DFT results

## Au2ZnGeS4 (P-4)
HSE06 results
computed energy band gap: 3.4 eV

## NiGe2SiO7 (P1)
r²SCANh results
computed energy band gap: 4.6 eV